{"compound": "an N dangling bond (backed by two Si) near the interface of Si2N2O on Si(001)", "system": "4.6 Å into the amorphous Si2N2O from interface 1, total charge 0, reaction: N-H + H′2 → N-H′ + HH′", "method": "r²SCAN", "remark": "one path at one site in one model; not checked against measurements", "energy of the final state relative to the initial state [eV]": 0.00}
{"compound": "O vacancy in the vicinity of the a-In3GaZn2O8/a-Al2O3 interface", "system": "2.6 Å into the amorphous In3GaZn2O8 from interface 1, total charge +2, reaction: among the atoms of H in the O vacancy + H on a nearby anion, a step that breaks In-H, Zn-H and O-H and forms In-H and O-H", "method": "r²SCAN", "remark": "one path at one site in one model; not checked against measurements", "energy of the final state relative to the initial state [eV]": 0.01}
{"compound": "As dangling bond with two Ga and one Al back bonds near the interface between Al2O3 and As-terminated GaAs(001)", "system": "1.0 Å into the GaAs from interface 2, the lower As-terminated (001) face of GaAs against Al2O3, total charge +1, reaction: As-H + H on an anion → bare As + H2", "method": "HSE06", "remark": "one path at one site in one model; the bonds that change differ from those named; an end point may not be fully relaxed; the path dips below its start; the reactants have a lower arrangement; not checked against measurements", "energy of the final state relative to the initial state [eV]": -1.77}
{"compound": "Si dangling bond with mixed Ge/O/Si backbonding near the interface of a HfO2/SiO2 stack on Si0.75Ge0.25(001) pseudomorphic to Si", "system": "0.6 Å into the Si0.75Ge0.25 from interface 1, the upper (001) face of Si0.75Ge0.25 against SiO2, total charge 0, reaction: Si• + HCl → Si-Cl + H", "method": "HISS", "remark": "one path at one site in one model; the molecule starts bonded to another atom; the released atom ends up bonded, not free; an end point may not be fully relaxed; the products have a lower arrangement; not checked against measurements", "energy of the final state relative to the initial state [eV]": 0.68}
{"compound": "trivalent silicon defect bonded to three oxygen atoms near the interface of SiO2 on the polar faces of 4H-SiC", "system": "4.6 Å into the amorphous SiO2 from interface 1, the Si face, (0001), of 4H-SiC against SiO2, total charge 0, reaction: Si• + H2O → Si-OH + H", "method": "RPBE", "remark": "one path at one site in one model; not checked against measurements", "energy of the final state relative to the initial state [eV]": -0.21}
{"compound": "O vacancy in the vicinity of the a-InGaZnO4/a-Al2O3 interface", "system": "2.4 Å into the amorphous InGaZnO4 from interface 1, total charge +1, reaction: H in the O vacancy → the vacancy + H on a nearby anion", "method": "HSE06", "remark": "one path at one site in one model; the reactants have a lower arrangement; the products have a lower arrangement; not checked against measurements", "energy of the final state relative to the initial state [eV]": 0.16}
{"compound": "single sulfur vacancy close to the hBN/1L MoS2 heterointerface", "system": "1.5 Å into the monolayer MoS2 from interface 1, total charge 0, reaction: the S vacancy + H2 → 2 H on its cations", "method": "HSE06+D3(BJ)", "remark": "one path at one site in one model; may include a change elsewhere in the stack; not checked against measurements", "energy of the final state relative to the initial state [eV]": -0.87}
{"compound": "threefold-coordinated Ga atom with one dangling bond and three N neighbours, near the interface between SiO2 and the polar faces of GaN", "system": "0.7 Å into the GaN from interface 1, the Ga face, (0001), of GaN against SiO2, total charge 0, reaction: Ga-H + HF → Ga-F + H2", "method": "r2SCAN+rVV10", "remark": "one path at one site in one model; the H2 is bound to the site; an end point may not be fully relaxed; the path dips below its end; not checked against measurements", "energy of the final state relative to the initial state [eV]": -0.65}
{"compound": "O-vacancy defect near the interface between Si4O5N2 and Si(001)", "system": "0.3 Å into the amorphous Si4O5N2 from interface 1, total charge 0, reaction: Si-Si + NH3 → Si-NH2 + H-Si", "method": "r2SCAN+rVV10", "remark": "one path at one site in one model; an end point may not be fully relaxed; not checked against measurements", "energy of the final state relative to the initial state [eV]": -0.66}
{"compound": "near-interface N-Ga3 dangling bond for Al2SiO5 on GaN(0001)", "system": "1.1 Å into the GaN from interface 2, the N face, (000-1), of GaN against Al2SiO5, total charge +1, reaction: among the atoms of N-H + H on an anion, a step that breaks N-H, Al-O, O-H, O-Al, Al-O and Al-O and forms N-H, Al-O, O-Al, Al-O, O-Al and O-H", "method": "HSE06", "remark": "one path at one site in one model; an end point may not be fully relaxed; the path dips below its start; not checked against measurements", "energy of the final state relative to the initial state [eV]": -1.98}
{"compound": "an N dangling bond (backed by three Ga) near the interface of SiO2 on the polar faces of Al0.25Ga0.75N", "system": "0.9 Å into the Al0.25Ga0.75N from interface 2, the N face, (000-1), of Al0.25Ga0.75N against SiO2, total charge 0, reaction: N• + H2 → N-H + H", "method": "HISS", "remark": "one path at one site in one model; not checked against measurements", "energy of the final state relative to the initial state [eV]": -0.44}
{"compound": "normal As–As bond in the vicinity of the In0.5Ga0.5As(001)/Al2O3 interface (In0.5Ga0.5As with As termination)", "system": "1.2 Å into the In0.5Ga0.5As from interface 1, the upper As-terminated (001) face of In0.5Ga0.5As against Al2O3, total charge +1, reaction: among the atoms of As-H-As, a step that breaks As-As and As-H and forms As-As, O-H and Al-O", "method": "HSE06", "remark": "one path at one site in one model; the products have a lower arrangement; not checked against measurements", "energy of the final state relative to the initial state [eV]": 2.02}
{"compound": "near-interface N-Ga3 dangling bond for Al2O3 on Al0.25Ga0.75N(0001)", "system": "1.0 Å into the Al0.25Ga0.75N from interface 2, the N face, (000-1), of Al0.25Ga0.75N against Al2O3, total charge 0, reaction: N-H + H′2 → N-H′ + HH′", "method": "HSE06", "remark": "one path at one site in one model; not checked against measurements", "energy of the final state relative to the initial state [eV]": 0.00}
{"compound": "Si DB with Si_2O backbonding near the interface of HfO2/SiO2/Si(001)", "system": "0.6 Å into the Si from interface 1, the upper (001) face of Si against SiO2, total charge 0, reaction: Si-H + H′2 → Si-H′ + HH′", "method": "r2SCAN+rVV10", "remark": "one path at one site in one model; the same calculation in HSE06 missed its lab check", "energy of the final state relative to the initial state [eV]": -0.49}
{"compound": "dangling bond on an N atom bonded to two Si atoms close to the interface of nitrided SiO2 with Si(110)", "system": "0.3 Å into the amorphous SiO2 from interface 2, total charge +1, reaction: among the atoms of N-H + H on an anion, a step that breaks Si-Si, Si-H, Si-H and N-H and forms Si-N, Si-Si and H-H", "method": "HISS", "remark": "one path at one site in one model; not checked against measurements", "energy of the final state relative to the initial state [eV]": 0.45}
{"compound": "SiO2/Si0.75Ge0.25(001) strained to Si", "system": "Si dangling bond (backed by two Si and one Ge, a model of the Pb1 centre) near the interface, 1.0 Å into the Si0.75Ge0.25 from interface 1, total charge 0, reaction: Si• + HCl → Si-Cl + H", "method": "r2SCAN+rVV10", "remark": "one path at one site in one model; not checked against measurements", "energy of the final state relative to the initial state [eV]": 1.31}